* clean W(110), MoO2Cl2 adsorbed on a full inhibitor layer of butanal (bound by butanal → C4H7O* + ½ H2; 4.0 per nm²), less one molecule per cell,, 1.48 nm² supercell: transition-state theory on optB88-vdW//r²SCAN+rVV10 (remark: not checked against measurements; with estimated vibrations) E_a(molecular desorption, 400 °C) in the Arrhenius rate law 3.62 eV, decadic logarithm of the molecular desorption rate constant in s⁻¹ at 250 °C -16.9, decadic logarithm of the molecular desorption rate constant in s⁻¹ at 400 °C -9.1, decadic logarithm of the molecular desorption rate constant in s⁻¹ at 550 °C -4.2